Simulation summary

amorphous ZrSiO₄ with one added Rh atom (q = +1 e, Fermi level in mid-gap, arithmetic mean over the global-minimum sites of the cells) was studied in r2SCAN+rVV10 on r2SCAN geometries (remark: not checked against measurements; a learned potential made the glass), where its solution energy (against bulk Rh) equals 1.71 eV and its solution energy (against a free Rh atom) equals -4.08 eV.

Within PBEsol on r2SCAN geometries, amorphous LaAlO₃ with one added Ir atom (q = -1 e, Fermi level in mid-gap, arithmetic mean over the global-minimum sites of the cells) (remark: not checked against measurements; a learned potential made the glass) is found to have a solution energy (against bulk Ir) of 3.57 eV and a solution energy (against a free Ir atom) of -4.81 eV.

Re on the Si site (Re_Si) in NiSi₂ [Fm3̄m, cubic] (chemical potentials bounded by the elemental phases or spontaneous vacancy formation, competing compounds not considered) was studied in r2SCAN (remark: not checked against measurements), where its solution energy (Ni-rich, Re from bulk Re) equals 1.06 eV and its solution energy (Si-rich, Re from bulk Re) equals 1.23 eV.

Within PBEsol on r2SCAN geometries, Fe on N's site in TaN [P-6m2] (rich limits set by the pure elements or spontaneous vacancies, ignoring other compounds) (remark: not checked against measurements; may not be converged with the cell's size) is found to have a solution energy (Ta-rich, Fe from bulk Fe) of 6.38 eV and a solution energy (N-rich, Fe from bulk Fe) of 9.05 eV.

amorphous Ru₈₀P₂₀ with one added Ga atom (relaxed from the largest voids, site-averaged) was studied in r2SCAN (remark: not checked against measurements; a learned potential made the glass), where its solution energy (against bulk Ga) equals 0.10 eV and its solution energy at the easiest hop's saddle (against bulk Ga) equals 1.16 eV.

Within PBEsol on r2SCAN geometries, Ta on the Mo site (Ta_Mo) in MoC [P6̄m2, hexagonal] (chemical potentials bounded by the elemental phases or spontaneous vacancy formation, competing compounds not considered) (remark: not checked against measurements) is found to have a solution energy (Mo-rich, Ta from bulk Ta) of -0.13 eV and a solution energy (C-rich, Ta from bulk Ta) of -0.58 eV.

Within r2SCAN+rVV10 on r2SCAN geometries, an extra Hf atom in hydrogenated amorphous silicon nitride (SiN:H) with 20% H (charge +3, Fermi level at mid-gap, mean over cells' lowest sites) (remark: not checked against measurements; the glass is a bond-switching model; the guest binds to a flaw of the glass in some cells) is found to have a solution energy (against bulk Hf) of 2.60 eV and a solution energy (against a free Hf atom) of -4.09 eV.

Within PBEsol on rescaled r2SCAN geometries, interstitial I in IrO2 [P42/mnm] (most stable site, I next to 3 O and 1 Ir, host Ir displaced off the lattice sites, I taken from I2 gas) (remark: not checked against measurements; the small cell strains the interstitial, raising its energy) is found to have a solution energy (without zero-point energy) of 8.24 eV and a solution energy (with zero-point energy from r2SCAN) of 8.27 eV.

Nb on the Mo site (Nb_Mo) in AlMo₃ [Pm3̄n, cubic] was studied in optB86b-vdW on r2SCAN geometries (remark: not checked against measurements), where its solution energy (against bulk Nb and bulk Mo) equals -0.15 eV.

amorphous Pd₈₀Si₂₀ with one added In atom (relaxed from the largest voids, site-averaged) was studied in r2SCAN (remark: not checked against measurements; a learned potential made the glass), where its solution energy (against bulk In) equals -0.63 eV and its solution energy at the easiest hop's saddle (against bulk In) equals 0.31 eV.

Within PBEsol on r2SCAN geometries, Mn on the Mo site (Mn_Mo) in Mo₃Si [Pm3̄n, cubic] (remark: not checked against measurements) is found to have a solution energy (against bulk Mn and bulk Mo) of 0.53 eV.

Within HSE06 on r2SCAN geometries, amorphous Zr₂Al₂O₇ with one added Rh atom (q = +3 e, Fermi level in mid-gap, arithmetic mean over the global-minimum sites of the cells) (remark: not checked against measurements; a learned potential made the glass) is found to have a solution energy (against a free Rh atom) of -2.03 eV.

Ni on the C site (Ni_C) in AlTi₂C [P6₃/mmc, hexagonal] was studied in r2SCAN (remark: not checked against measurements), where its solution energy (against bulk Ni and diamond) equals 3.33 eV.

Within RPBE on r2SCAN geometries, Mo on the Nb site (Mo_Nb) in NbB₂ [P6/mmm, hexagonal] (remark: not checked against measurements) is found to have a solution energy (against bulk Mo and bulk Nb) of 1.36 eV.

Interstitial Co in W2N [I41/amd] was studied in PBEsol on r2SCAN geometries (remark: not checked against measurements; the host's order may not be its lowest; a lower, disordered structure isn't counted), where its solution energy (against bulk Co) equals 3.04 eV.

Within PBEsol on rescaled r2SCAN geometries, C trapped at a vacancy of N in TiN [Fm-3m] (C next to 6 Ti, including the vacancy's formation, C taken from CH4 with release of H2, removed N referred to the pure element) (remark: not checked against measurements) is found to have a solution energy (without zero-point energy) of 3.12 eV and a solution energy (with zero-point energy from r2SCAN) of 2.59 eV.